Calculations on hexagonal Ti<sub>4</sub>GaSnN<sub>2</sub> [P-6m2, hexagonal] (on the lattice of Zr4GaSnN2) with SCAN+rVV10 yield an average DOS within approximately ±0.2 eV of the Fermi level of 0.690 states/eV per atom. Calculations on hexagonal LuCuGe [P6<sub>3</sub>mc, hexagonal] with DFT-LDA yield a mean atomic volume of 16.8 Å³ per atom.